Computed values

cubic intermetallic MgLiBi (#216) by GGA-PBEsol → heat of formation -0.29 eV per atom
trigonal intermetallic RuIr (#164) by GGA-PBEsol → heat of formation -0.02 eV per atom
hexagonal potassium gold telluride KAuTe (#194) by PET-OMAD-S (machine-learned potential) → heat of formation -0.60 eV per atom
tetragonal AlGa2N2P (#119) by GGA-PBE (remark: doubtful: it includes the strain energy of another functional's geometry) → heat of formation -0.49 eV per atom
trigonal titanium tungsten silicide TiWSi (#156) by r²SCAN → heat of formation 0.07 eV per atom
tetragonal tantalum hafnium carbide Ta3HfC4 (#123) by PET-OMat-S (machine-learned potential) → heat of formation -0.75 eV per atom
trigonal intermetallic SrMg2Bi2 (#164) by PET-MAD-S 1.6 (machine-learned potential) → heat of formation -0.77 eV per atom
rhombohedral titanium vanadium carbide TiVC (#160) by MACE-MPA-0 (machine-learned potential) → heat of formation -0.54 eV per atom
trigonal gold silver antimonide AuAg2Sb (#164) by GGA-PBEsol → heat of formation 0.10 eV per atom
trigonal zirconium titanium nitride Zr2TiN3 (#164) by GGA-PBE → heat of formation -1.72 eV per atom
cubic K4H3Br (#221) by rSCAN (remark: doubtful: it includes the strain energy of another functional's geometry) → heat of formation -0.64 eV per atom
Sb2AlNAs2 (I-4m2) by r²SCAN → heat of formation 0.27 eV per atom